Computed values

vacancy-compensated Ca-doped Pca2₁ Hf0.5Zr0.5O2, Ca on 6.25% of cation sites and vacancies on 3.12% of O sites, zero stress, single Hf15Zr15Ca2O62 SQS, homogeneous polarization switching via the tetragonal phase by r2SCAN+rVV10 (remark: the tetragonal structure is distorted) → average displacement of the anions with respect to the cations 0.480 angstrom, path-averaged effective charge of an anion -1.97 e
ZrO2 (Pca2₁) doped with Ti at 6.25% of the cation sublattice, (001) thin film, in-plane biaxial strain +1%, one Zr30Ti2O64 quasirandom supercell, homogeneous ferroelectric switching along the Pbcm path in which O²⁻ penetrates the cation planes by r2SCAN+rVV10 → average displacement of the anions with respect to the cations 0.744 angstrom, path-averaged effective charge of an anion -2.05 e
wurtzite GaN with Zn on 25% of the cation sites and Si on 25% of the cation sites, stress-free, one quasi-random Ga24Zn12Si12N48 cell, uniform polarization reversal through the layered hexagonal structure by r2SCAN+rVV10 → average displacement of the anions with respect to the cations 1.267 angstrom, path-averaged effective charge of an anion -2.96 e
vacancy-compensated Ba-doped Pca2₁ Hf0.5Zr0.5O2, Ba on 3.12% of cation sites and vacancies on 1.56% of O sites, zero stress, single Zr16Hf15BaO63 SQS, homogeneous polarization switching via the tetragonal phase by r2SCAN+rVV10 → average displacement of the anions with respect to the cations 0.516 angstrom, path-averaged effective charge of an anion -1.97 e